We ran HSE06 on r2SCAN geometries on an O atom (neighbours Zn at 1.94 Å (which has 4 O), Ga at 1.94 Å (5 O), Zn at 1.95 Å (3 O), Zn at 2.04 Å (5 O); 4.56 Å from the defect) at an O vacancy holding one H (charge 0; as H on metal; the missing O was bonded to 1 Ga and 2 Zn; nearest metals Ga at 1.6 Å, Zn at 2.1 Å, Zn at 2.9 Å, Zn at 3.1 Å and Zn at 3.5 Å) in amorphous GaZnO_x (Ga/Zn = 1/5) (remark: not checked against measurements; a learned potential made the glass; this form is never the stable one in HSE06) and found that its A_iso(¹⁷O) is -25.5 MHz, its ¹⁷O hyperfine tensor eigenvalue closest to zero is -16.9 MHz, its intermediate-magnitude principal value of the ¹⁷O hyperfine tensor is -17.2 MHz and its ¹⁷O hyperfine coupling Azz (largest-magnitude principal value) is -42.6 MHz.
When an O atom (neighbours Ga at 1.86 Å (which has 5 O), In at 2.14 Å (5 O), In at 2.17 Å (4 O); 3.58 Å from the defect) at an O vacancy holding one H (charge 0; as H on metal; the missing O was bonded to 1 In, 1 Ga and 1 Zn; nearest metals Ga at 1.8 Å, In at 2.0 Å, Zn at 2.5 Å, Zn at 2.8 Å and Ga at 3.6 Å) in amorphous InGaZnO4 is calculated with HSE06 on r2SCAN geometries (remark: not checked against measurements; a learned potential made the glass; it may ionize in a larger cell; this form is never the stable one in HSE06), the A_iso(¹⁷O) is -70.8 MHz, the ¹⁷O hyperfine tensor eigenvalue closest to zero is -58.8 MHz, the intermediate-magnitude principal value of the ¹⁷O hyperfine tensor is -58.9 MHz and the ¹⁷O hyperfine coupling Azz (largest-magnitude principal value) is -94.6 MHz.